Q: What does PBEsol at r2SCAN's lattice give for B on Si's site in 4H-SiC (P63mc) (4H polytype, charge -1, C3v symmetry)?
A: The mean distance from B to 4 C neighbours (for the defect's B) is 1.756 Å.